{"formula": "CrBaSe2F", "sg": "P2_1/m, No. 11", "xc": "DFT-r2SCAN", "magnetic moment per atom [μB/atom]": 0.60}
{"formula": "ZnCu16Y2", "sg": "R3m, No. 160", "xc": "DFT-r2SCAN", "volume per atom [Å^3/atom]": 13.5}
{"formula": "Al4Ag3", "sg": "C2/m, No. 12", "xc": "DFT-r2SCAN", "computed band gap [eV]": 0.00}
{"formula": "V2Cr2MgS8", "sg": "Imm2, No. 44", "xc": "r2SCAN shifted to the HSE06 gap", "refractive index for 589 nm light polarised parallel to the a-axis": 3.09, "refractive index along the b axis at 589 nm": 3.36, "c-axis refractive index at 589 nm": 3.22}
{"formula": "AlGa6Ag12", "sg": "R-3, No. 148", "xc": "DFT-r2SCAN", "minimum Ag–Ga interatomic distance [Å]": 2.79, "minimum Ag–Al interatomic distance [Å]": 2.84}
{"formula": "CsC2AsH6Se2", "sg": "C2/c, No. 15", "xc": "DFT-r2SCAN", "average electron effective mass [m₀]": 0.65}
{"formula": "H5As3O10", "sg": "P-1", "xc": "r2SCAN+rVV10", "stiffness matrix element C24 [GPa]": -10.3, "stiffness matrix element C25 [GPa]": -6.4, "stiffness matrix element C26 [GPa]": -1.8, "stiffness matrix element C34 [GPa]": 2.0, "stiffness matrix element C35 [GPa]": -19.4, "stiffness matrix element C36 [GPa]": -4.4}
{"formula": "NaTl3Be2Cl8", "sg": "P-3m1", "xc": "r2SCAN+rVV10", "ΔE_hull [meV atom⁻¹]": 21, "E_coh per atom [eV atom⁻¹]": 3.47, "crystallographic density Dx [g/cm³]": 4.47, "E_form (SOC) [eV atom⁻¹]": -1.538}
{"formula": "ScAgNa2Cl6", "sg": "R3, No. 146", "xc": "r2SCAN+rVV10 shifted to the HSE06 gap", "direct absorption onset at α = 1 μm⁻¹ [eV]": 4.70, "computed onset–gap separation (E_onset − E_gap) [eV]": 0.12, "direct absorption onset at α = 10 μm⁻¹ [eV]": 4.74, "α_dir(589 nm) [per μm]": 0.00, "ideal solar conversion efficiency of a 0.5 micron thick PV cell without phonon-assisted absorption [%]": 0.0}
{"formula": "SnNiPt2", "sg": "I4/mmm, No. 139", "xc": "DFT-r2SCAN", "Bader volume averaged over Pt sites [Å³]": 17.9, "Bader volume averaged over Ni sites [Å³]": 11.1, "Bader volume averaged over Sn sites [Å³]": 13.8}
{"formula": "TiPuRbBr6", "sg": "Cc, No. 9", "xc": "r2SCAN+U+rVV10", "minimum Ti–Br interatomic distance [Å]": 2.71, "minimum Pu–Br interatomic distance [Å]": 2.87, "minimum Rb–Br interatomic distance [Å]": 3.36}
{"formula": "Al2W3Si4", "sg": "C2, No. 5", "xc": "DFT-r2SCAN", "interband ε2 averaged over 800–2500 nm": 11}